Computed values

According to DFT-PBEsol, TaZr3Se8 (R-3m, No. 166) (remark: doubtful: it includes the strain energy of another functional's geometry) has a ΔH_f of -1.18 eV atom⁻¹.